Computed values

2D heterostructure SnSe₂/In2Se3-oct by r²SCAN+rVV10 with HSE06 band edges (remark: this method failed a lab check: barrier for holes) → hole barrier from the lower sheet into the upper -0.373 eV
a-Nb₀.₉Zr₀.₁O₂.₄₅/GaN insulator-semiconductor interface by dielectric-dependent PBE0 (remark: a learned potential made the glass) → calculated insulator gap 5.381 eV